First-principles data

Within PBEsol, W at the Σ7 (321)[-111] symmetric tilt grain boundary in fcc Ir (one solute atom per 0.83 nm²) (remark: the same calculation in r2SCAN missed its lab check) is found to have a lowest segregation energy, referenced to a substitutional site in bulk Ir (negative values favour segregation) of 0.00 eV.